Calculated properties

With DFT-PBEsol, we obtain for Al2AsSb in C222 (-3% uniaxial strain along [100]) a strain energy of 4.323 meV/atom and a σ (uniaxial, tension positive) of -1.699 GPa. Calculations on trigonal Mo2S3Se in P3m1 (-3% [1-100] uniaxial strain) with PBE+D3(BJ) yield a strain energy of 11.00 meV/atom and a σ (uniaxial, tension positive) of -6.692 GPa. With DFT-HSE06, we obtain for tetragonal PbTiO3 in P4mm (+1.2% biaxial strain in the (100) plane) (remark: doubtful: it includes the strain energy of another functional's geometry) a strain energy of -0.625 meV/atom. Calculations on orthorhombic ZrNiSi2 in Pmc21 (+1% (100) biaxial strain) with MACE-MPA-0 (machine-learned potential) yield a strain energy of 2.509 meV/atom and an average in-plane stress (tensile positive) of 2.681 GPa. Calculations on rhombohedral Li2ZrWO6 in R3 (-1.5% (0001) biaxial strain) with SevenNet-0+D3(BJ) (machine-learned potential) yield a strain energy of 3.012 meV/atom and an average in-plane stress (tensile positive) of -2.971 GPa. Calculations on monoclinic BiSb3Se4Te2 in Pm ((001) biaxial strain, ε_∥ = +2.4%, ε_⊥ = 0) with PBE+D3 yield a strain energy of 9.341 meV/atom and an average in-plane stress (tensile positive) of 1.997 GPa. With SevenNet-0 (machine-learned potential), we obtain for rhombohedral Cs2LiCoF6 in R-3m (+2% (0001) biaxial strain) a strain energy of 2.093 meV/atom and an average in-plane stress (tensile positive) of 1.024 GPa. With WC, we obtain for rhombohedral HgGeO3 in R32 (-2% (0001) biaxial strain) a strain energy of 11.37 meV/atom and an average in-plane stress (tensile positive) of -7.786 GPa. With PET-OMat-S (machine-learned potential), we obtain for Ge in Ia-3 (-1.5% biaxial strain in the (110) plane) a strain energy of 3.396 meV/atom and an average in-plane stress (tensile positive) of -1.795 GPa. With GFN1-xTB (tight binding), we obtain for monoclinic HfTi3O8 in P2 ((001) biaxial strain, ε_∥ = +2.25%, ε_⊥ = 0) a strain energy of 7.446 meV/atom and an average in-plane stress (tensile positive) of 5.138 GPa. With PET-OMat-S (machine-learned potential), we obtain for monoclinic Nb6C5 (+1.5% (010) biaxial strain) a strain energy of 7.815 meV/atom and an average in-plane stress (tensile positive) of 6.556 GPa. Calculations on rhombohedral Li2TaNbO6 in R3 (+2.4% shear, axes [0001] and [1-100]) with DFT-PBE yield a strain energy of 0.306 meV/atom and a shear stress component of 0.347 GPa. With DFT-PBEsol, we obtain for orthorhombic In7AlAs8 in Pmm2 ((001) biaxial strain, ε_∥ = +4.5%, ε_⊥ = 0) a strain energy of 39.08 meV/atom and an average in-plane stress (tensile positive) of 4.607 GPa. Calculations on rhombohedral BaTiO3 (-0.8% [0001] uniaxial strain) with DFT-PBEsol yield a strain energy of 0.709 meV/atom and a σ (uniaxial, tension positive) of -1.972 GPa. Calculations on orthorhombic GeSiO4 in Cmmm (+1.6% (001) biaxial strain) with vdW-DF2 yield a strain energy of 4.537 meV/atom and an average in-plane stress (tensile positive) of 4.424 GPa. Calculations on MgZnO2 in R-3m (-1.6% uniaxial strain along [1-100]) with rev-vdW-DF2 yield a strain energy of 1.974 meV/atom and a σ (uniaxial, tension positive) of -3.894 GPa. Calculations on α-B in R-3m (-3% uniaxial strain along [1-100]) with DFT-PBEsol yield a strain energy of 9.032 meV/atom and a σ (uniaxial, tension positive) of -13.16 GPa. Calculations on wurtzite CdS (-0.8% [11-20] uniaxial strain) with SevenNet-l3i5 (machine-learned potential) yield a strain energy of 0.223 meV/atom and a σ (uniaxial, tension positive) of -0.340 GPa. With DFT-PBE, we obtain for tetragonal Fe2CoPd in P4/mmm ((001) biaxial strain, ε_∥ = -3.6%, ε_⊥ = 0) (remark: doubtful) a strain energy of 40.87 meV/atom. Calculations on orthorhombic FeS2 (-1% (001) biaxial strain) with DFT (LDA) yield a strain energy of 3.451 meV/atom and an average in-plane stress (tensile positive) of -4.222 GPa. With DFT-PBE, we obtain for rhombohedral CaBi2SnO6 in R-3 (-0.75% (0001) biaxial strain) a strain energy of 1.177 meV/atom and an average in-plane stress (tensile positive) of -1.465 GPa. Calculations on delafossite CuRhO2 in R-3m (+1.6% uniaxial strain along [1-100]) with DFT-PBEsol yield a strain energy of 1.201 meV/atom and a σ (uniaxial, tension positive) of 2.343 GPa. Calculations on rhombohedral Ge3Si3N8 in R3 ((0001) biaxial strain, ε_∥ = -4.5%, ε_⊥ = 0) with MACE-MPA-0+D3(BJ) (machine-learned potential) yield a strain energy of 78.14 meV/atom and an average in-plane stress (tensile positive) of -27.98 GPa. Calculations on rhombohedral PbSn in R-3m (-1.5% (10-10) biaxial strain) with DFT-PBE (remark: doubtful) yield a strain energy of -2.171 meV/atom.